crystal	space group	theory	result
Cs4K3BaCl8	R-3m	r2SCAN+rVV10	imaginary part of the dielectric constant due to interband transitions at 0.5 eV 0.02; imaginary part of the dielectric constant due to interband transitions at 0.75 eV 0.01; imaginary part of the dielectric constant due to interband transitions at 1 eV 0.13; imaginary part of the dielectric constant due to interband transitions at 1.25 eV 0.17; imaginary part of the dielectric constant due to interband transitions at 1.5 eV 0.15; imaginary part of the dielectric constant due to interband transitions at 2 eV 0.12
potassium chromate	#62	r2SCAN	effective hole mass parallel to b 4.1 m₀; hole effective mass along a 7.5 m₀; m*h,∥c 8.2 m₀
Ba2VO4	P21/c	HSE06	computed E_gap 2.71 eV
Ca2Pt4P3	I-4m2	r2SCAN	ρ × λ (worst axis) 46.0 ×10⁻¹⁶ Ω m²
KBeInCl4	#11	r2SCAN+rVV10	stiffness coefficient c44 7.5 GPa; stiffness coefficient c55 9.9 GPa; stiffness coefficient c66 3.1 GPa; stiffness coefficient c15 -5.3 GPa; stiffness coefficient c25 0.0 GPa; stiffness coefficient c35 1.2 GPa
La3Y3Al22	Cm	r2SCAN	average Bader charge of La 1.18 e; average Bader charge of Y 1.53 e; average Bader charge of Al -0.37 e
RbFeP3O9	#1	r2SCAN+U shifted to the HSE06 gap	direct optical absorption onset E_onset at 1 μm⁻¹ 5.86 eV; computed absorption onset relative to the band gap 1.89 eV; direct optical absorption onset E_onset at 10 μm⁻¹ 7.10 eV; optical absorption coefficient for vertical transitions at a wavelength of 589 nm 0.00 per μm; theoretical maximum power conversion efficiency of a 0.5 μm thick solar cell from direct absorption 0.0 %
antimonselite (antimony triselenide)	-	r2SCAN+rVV10	5s orbital population per Sb atom (occupied states) 1.9; centroid of the occupied Sb 5s PDOS (E_VBM = 0) -8.33 eV; 5p orbital population per Sb atom (occupied states) 2.5; 4p orbital population per Se atom (occupied states) 4.5; centroid of the occupied Se 4p PDOS (E_VBM = 0) -2.49 eV